The etch step I2(g) → I (on a further Si) + I (on a further Si), with the surface's Si-Si parted, and Si-H formed (the first reaction of I2 near the Si-Si back bond of (*Si)(*SiH)2SiI) on (110)-oriented silicon in which every top surface atom carries one H atom (1.25 nm² cell) was studied in HSE06-D3(BJ)//r2SCAN+rVV10 (remark: not checked against measurements), where its adsorption energy before reaction (negative if bound) equals -0.55 eV and its reaction energy (from the separated reactants to the product) equals 0.63 eV.